r2SCAN meta-GGA gives magnesium sulfide (MgS) [Cm] an E_form of -1.63 eV per atom. Measurements on MgS (Fm-3m) find a formation enthalpy of -346 kJ/mol (298.15 K).

r2SCAN meta-GGA gives NaSrPd4Si4 [P4/mmm] an E_form of -0.63 eV per atom.

r2SCAN+D4 gives CdP2O6N2H6 [P3] an E_form of -1.38 eV per atom.

r2SCAN+rVV10 predicts that NaBiSe2 [R-3m] has an E_form of -0.86 eV per atom.

r2SCAN meta-GGA predicts that CoGaAl2O6 [Cm] has an E_form of -2.46 eV per atom.

r2SCAN meta-GGA predicts that CrV3O9 [C2/c] has an E_form of -2.49 eV per atom.

r2SCAN meta-GGA predicts that Pt2GaGe [P2_1/m] has an E_form of -0.61 eV per atom.

r2SCAN+U predicts that Ti3O4 [P1] has an E_form of -2.95 eV per atom.